Computed values

TASK predicts that interstitial H near the interface of amorphous ZrO2 on amorphous Al2O3 (0.6 Å into the amorphous Al2O3 from interface 1, bonded to 1 O at charge +1, bonded to 2 Zr at charge -1) (remark: one site in one model; one charge is only metastable; the same calculation in HSE06 missed its lab check) has a (+1/0) charge transition level above the VBM of amorphous ZrO2 of 5.03 eV.